First-principles data

orthorhombic CuAc2RbTeSe3 (Cmcm)
functional: DFT-HSE06
calculated VBM–CBM gap: 2.22 eV